Computed values

(110) cubic Rb3HTe surface in Pm-3m; r²SCAN+rVV10; E_vac − E_VBM (semilocal DFT): 2.49 eV; depth of the conduction band minimum below the vacuum level in semilocal DFT: -0.70 eV
trigonal Bi6Hf9Te16 in P3; r²SCAN+rVV10; net spin moment: 0.0 μB per atom
(31-2) monoclinic LiMo3B8 surface in C2/m; r2SCAN meta-GGA; surface energy γ: 1.8 J m⁻²
Lu2O2Se in P-3m1; r2SCAN meta-GGA; shear elastic modulus: 73 GPa; tensile modulus: 185 GPa